DFT results

| compound | system | theory | remark | 0 K emission peak width (FWHM) for capture of a CBM electron by the 0 charge state [eV] | emission FWHM at 0 K for hole capture in charge state -1 [eV] |
|---|---|---|---|---|---|
| 3C-GaP | Zr(Ga) center, total magnetic moment 1 μB for q = 0 and 2 μB for q = -1 | HISS | such values missed their lab check | 0.12 | 0.12 |